Bi3In3ZrTe8 [R-3m] was studied in AM05 (remark: doubtful: it includes the strain energy of another functional's geometry), where its formation energy equals -0.35 eV per atom.

InAlNSb [P21/m] was studied in LDA (remark: doubtful: it includes the strain energy of another functional's geometry), where its formation energy equals -0.41 eV per atom.

K4Co7O16 [P21, monoclinic] was studied in vdW-DF2, where its formation energy equals -1.36 eV per atom.

Within HSE, YSc3O6 [R-3, rhombohedral] is found to have a formation energy of -3.68 eV per atom.

Nb5In2Sn [I4/mmm, tetragonal] was studied in OFR2 (remark: doubtful: it includes the strain energy of another functional's geometry), where its formation energy equals -0.07 eV per atom.

Within GGA-PBEsol, NbRh4Al [F-43m, cubic] is found to have a formation energy of -0.22 eV per atom.

Sr3Hg2Sn2 [Immm, orthorhombic] was studied in AM05 (remark: doubtful: it includes the strain energy of another functional's geometry), where its formation energy equals -0.65 eV per atom.

YAu2Ga2 [P4/nmm, tetragonal] was studied in SevenNet-0 (machine-learned potential), where its formation energy equals -0.63 eV per atom.